Calculated properties

[HSE06+D3(BJ)] VHfS4 in P-3m1, No. 164, Ti_{V}, sublattice concentration 1/6: substitutional energy = -1.59 eV
[HSE] AlGaInP3 in P21, No. 4, P_{Ga}^0, 24 atoms per supercell: calculated largest gap near EF = 0.453 eV, calculated gap between the highest occupied and lowest unoccupied levels = 0.253 eV
[vdW-DF] Mg4LaZn8 in C2/m, Li substituting for Mg, 1 in 8 (remark: doubtful: it includes the strain energy of another functional's geometry): substitutional energy = -0.14 eV
[r2SCAN+D3(BJ)-ATM+SOC] Nb2Hf2S7Te in Cm, No. 8, As_{S} (site 2 of 7), sublattice concentration 1/14 (remark: doubtful: it includes the strain energy of another functional's geometry): substitutional energy = 1.76 eV
[mBEEF] MnFeGe in Pmmn, (010) surface, 3.8 Å film: electron work function = 4.57 eV
[GGA-PBEsol] NiCsC2N2Br in I4/mmm, No. 139: highest spin magnetic moment among all atomic sites = 1.442 μ_B
[GGA-PBEsol] Ti2WB2 in P4/mbm, (100) surface, 6.0 Å film: surface energy σ = 3.66 J/m²
[vdW-DF] Os2SrO6 in P-31m, No. 162, (11-20) surface, 10.6 Å thick (remark: doubtful: the cells may differ in a second way, such as a distortion that only some of them made, so their differences needn't come from the stated change): conduction band minimum below the vacuum level = 4.47 eV